tetragonal TaZn₆Al intermetallic (space group P4/mmm) | MACE-MPA-0 (machine-learned potential) | minimum optical phonon frequency ω_min at the Γ point (imaginary modes negative): 86.48 cm^-1